Computed values

Q: What does r2SCAN with HSE06's shift give for amorphous (Ta2O5)0.357(TiO2)0.571(Bi2O3)0.071 (remark: a learned potential made the glass)?
A: The computed Tauc band gap is 4.15 eV and the refractive index at 633 nm is 2.259.

Task: estimate the a learned potential result for amorphous Mg0.64Si0.36O0.83N0.35.
Answer: dens. 2.856 g cm⁻³, number density of atoms 85.54 atoms/nm³ and average cation coordination 4.502

Q: What does r2SCAN meta-GGA give for amorphous Zr72B28 (at.%) (remark: a learned potential made the glass)?
A: The dens. is 6.201 g cm⁻³, the mean coordination is 11.5, the mean bond length ⟨d⟩ is 2.940 Å and the E_form is -0.183 eV/atom.

Q: What does r2SCAN with HSE06's shift give for amorphous (La2O3)0.333(ZrO2)0.347(BaO)0.32 (remark: a learned potential made the glass)?
A: The computed Tauc band gap is 5.02 eV and the refractive index at 633 nm is 2.033.

Q: What does r2SCAN+rVV10 give for amorphous Zn50Ge24W20Ga6 oxide (remark: a learned potential made the glass)?
A: The dens. is 5.520 g cm⁻³, the Young's modulus E is 65.1 GPa, the average cation CN is 4.46, the mean bond length ⟨d⟩ is 1.895 Å and the E_form is -1.86 eV/atom.

Task: estimate the r2SCAN with HSE06's shift result for amorphous Ge26Se45Te29 (remark: a learned potential made the glass).
Answer: refractive index at 1550 nm 3.066

Q: What does r2SCAN meta-GGA give for amorphous Ta0.38Si0.37Y0.25O1.28N0.52 (remark: a learned potential made the glass)?
A: The E_form is -2.541 eV/atom.

Q: What does r2SCAN meta-GGA give for amorphous Ni50W38B12 (remark: a learned potential made the glass)?
A: The dens. is 13.82 g cm⁻³, the mean coordination is 12.1, the mean bond length ⟨d⟩ is 2.570 Å and the E_form is 0.0919 eV/atom.